Calculated properties

[r2SCAN meta-GGA] rhombohedral ordered Ga0.5Al0.5F3 (R-3): average volume per atom = 11 A^3/atom
[Boltzmann equation in the hybrid HSE06] monoclinic Hf2Ta2O9 (C2/c), temperature: 300, grain: 20: direction-averaged lattice thermal conductivity κ_lat at 300 K from the HSE06 phonon BTE = 7.44 W/(m K), min. principal κL (300 K, BTE, HSE06) = 5.77 W/(m K), κph anisotropy ratio (max/min, 300 K, HSE06-BTE) = 1.59, avg. phonon linewidth/frequency (300 K, BTE, HSE06) = 1.70 %, off-diagonal share of the lattice thermal conductivity at 300 K in an HSE06 BTE calculation = 7.00 %, κl,avg (HSE06, T = 300 K, grain size 20 nm) = 3.2 W/(m K)
[r2SCAN meta-GGA] tetragonal Zr6RuOs2(2 1 1) surface (I4/mcm): surface energy σ = 2.0 J/m^2
[r2SCAN meta-GGA] tetragonal K4PbGe3 (I-4): density ρ = 3.60 g/cm^3, energy relative to the most stable decomposition products = 18 meV/atom, cohesive energy of the solid = 2.52 eV atom⁻¹
[HSE06 hybrid DFT] tetragonal Ra2ZrO4 (I4/mmm): ΔEf = -3.1 eV atom⁻¹
[HSE06 hybrid DFT] orthorhombic Sr2Pb (Pnma): calculated smallest direct gap = 0.25 eV
[r2SCAN meta-GGA] SrMg2Cd3 (P6/mmm): spectral width of the hyperbolic region = 0.00 eV, C*ab = 3, L* value = 86, CIE a* = 0.00, b* (yellowness/blueness) = 3, minimum principal-axis plasma energy ħω_p,min = 5.56 eV
[r2SCAN meta-GGA] tetragonal LiIn2Bi (P4/mmm): magnetic moment = 0.0 μ_B/atom
[r2SCAN meta-GGA] tetragonal Fe2PtCu (P4/mmm): largest atom-resolved magnetic moment = 3.10 μB, saturation magnetic polarisation Js = 1.47 T, absolute spin polarisation at the Fermi level = 62 %, energy of the lowest non-ferromagnetic order relative to the ferromagnetic state = 58 meV per magnetic atom
[HSEsol] PtI2 (Cmce): calculated smallest direct gap = 0.52 eV, calculated band gap including spin-orbit coupling = 0.46 eV, density ρ = 7.14 g/cm^3, energy relative to the most stable decomposition products = 55 meV/atom; vs lab value: PtI2 (P21/c): density 7.65 g/cm³
[HSE06 hybrid DFT] hexagonal chromium dinitride (P63/mmc): calculated VBM–CBM gap = 0.7 eV
[r2SCAN+rVV10] orthorhombic zinc oxide (Pnma): bulk modulus K = 115 GPa; vs lab value: ZnO (wurtzite, P63mc): bulk modulus 139.4 GPa